DFT results

formula	space group	theory	mean atomic volume [Å3/atom]
Ta$_{4}$Rh	I4/m, No. 87	DFT (PBEsol)	16.8